Calculations on an In atom (neighbours O at 2.08, 2.12, 2.25 and 2.32 Å; nearest metal Ga at 2.95 Å; 1.89 Å from the defect) with the most spin in its sphere at an O vacancy (charge +1; the missing O was bonded to 1 In and 2 Zn; nearest metals In at 1.9 Å, Zn at 2.4 Å, Zn at 2.7 Å, Ga at 3.2 Å and Ga at 3.4 Å) in InGaZnO4 in a low-density amorphous state at 4.75 g/cm³ with HSE06 on r²SCAN geometries (remark: a learned potential made the glass; this form is never the stable one in HSE06) yield a s-orbital spin population in the atom's PAW sphere of 0.174 electrons, a p-projected spin density integrated over the atomic PAW sphere of 0.082 electrons and an on-site d spin population (PAW sphere) of 0.007 electrons.